We ran HSE06 on Rb2NaIn3Br6 in C2/m and found that its computed band gap is 3.2 eV.